First-principles data

Calculations on D022 Pd3In with optB86b-vdW yield a DOS within ~0.4 eV of E_F of 0.571 states/eV per atom.
With DFT-PBEsol, we obtain for a neutral Ge-on-Al antisite in YAlGe (I4/mmm) (30-atom cell) a DOS within ~0.4 eV of E_F of 0.419 states/eV per atom.
Calculations on Pt6PdAl (P4/mmm) with HSE03 yield a DOS within ~0.4 eV of E_F of 0.733 states/eV per atom.
Calculations on V_{Ge}^0 in rhombohedral Co3Ga3Ge (R-3m) (28-atom cell) with r2SCAN+rVV10 yield a DOS within ~0.4 eV of E_F of 0.422 states/eV per atom, a spin polarisation near the Fermi level of 14.65 %, a net spin magnetic moment per cell of 5.254 μB and a largest local spin magnetic moment μ_spin of 0.507 μB.
Calculations on Lu substituting for W in hexagonal WC (P-6m2) (1 in 18) with DFT-PBEsol (remark: doubtful: the average over energy may be far from the value at the Fermi level itself, and can even change the other way) yield a DOS within ~0.4 eV of E_F of 0.318 states/eV per atom.
With GAM, we obtain for a neutral Zn vacancy (next to 2 Ni and 7 Zn) in NiZn6 (Cmcm) (28-atom cell) a DOS within ~0.4 eV of E_F of 0.314 states/eV per atom.
With DFT-r2SCAN, we obtain for hexagonal SrAu2Ga (P6_3/mmc) a DOS within ~0.4 eV of E_F of 0.442 states/eV per atom.
Calculations on V_{Al}^0 in trigonal Ca3ZnAl3Sn2 (P31m) (27-atom cell) with DFT-r2SCAN yield a DOS within ~0.4 eV of E_F of 0.276 states/eV per atom.
With vdW-DF2, we obtain for Pd_{Zn}^0 (next to 2 Pd and 10 Zn) in cubic PdZn7 (Fm-3m) (32-atom cell) a DOS within ~0.4 eV of E_F of 0.245 states/eV per atom.
Calculations on Si_{Ge} in hexagonal Mo4GaGeC2 (P-6m2) (1 in 4) with DFT-r2SCAN yield a DOS within ~0.4 eV of E_F of 0.540 states/eV per atom.
Calculations on tetragonal SnCdSe2 (P4/mmm) with rev-vdW-DF2 yield a DOS within ~0.4 eV of E_F of 0.192 states/eV per atom.
With SOGGA, we obtain for tetragonal AgCu3 (P4/mmm) a DOS within ~0.4 eV of E_F of 0.288 states/eV per atom.